A neutral missing As atom (v_As) (site 4 of 4) in AlAs4In5P2 [P3m1] (48-atom cell, from the pure elements) was studied in PBEsol (remark: doubtful), where its energy of formation equals 2.4 eV. A neutral Ge-on-Ti antisite (site 1 of 2) in Ti3Pt3Ge2Si [Imm2] (36-atom cell, from the pure elements) was studied in HSE06 (remark: doubtful: it includes the strain energy of another functional's geometry), where its energy of formation equals 2.6 eV. Within PBEsol, a neutral missing Zn atom (v_Zn) (site 1 of 3) in Cu6InZn6 [C2/m] (26-atom cell, from the pure elements) (remark: doubtful) is found to have an energy of formation of 0.8 eV. Within r2SCAN, a neutral missing Pb atom (v_Pb) (next to 3 S and 3 Se) in MgPb2S2Se [P3m1] (24-atom cell, from the pure elements) is found to have an energy of formation of 2.6 eV. Within PET-OMat-S (machine-learned potential), a neutral missing Al atom (v_Al) in AlRh2Ta [I4/mmm] (32-atom cell, from the pure elements) is found to have an energy of formation of 2.1 eV. Neutral antisite Ru on the Rh sublattice (Ru_Rh) (next to 12 Rh) in Rh7Ru [Fm-3m] (32-atom cell, Rh-rich) was studied in HSE06 (remark: doubtful: it includes the strain energy of another functional's geometry), where its energy of formation equals -0.2 eV. Within r2SCAN+D3(BJ), a neutral Ge interstitial (Ge_i) in GeILa [P-3m1] (24-atom cell, from the pure elements) is found to have an energy of formation of 2.4 eV. A neutral missing Tb atom (v_Tb) in B2Co3Tb [P6/mmm] (36-atom cell, from the pure elements) was studied in PBEsol, where its energy of formation equals 4.4 eV.